Simulation summary

crystal & space group & functional & result \\
\hline
CZGS & Aem2 & PET-OMat-S (machine-learned potential) & bulk modulus B 74 GPa \\
HfPdRuGa & F-43m & HSE06 & calculated bandgap 0.00 eV \\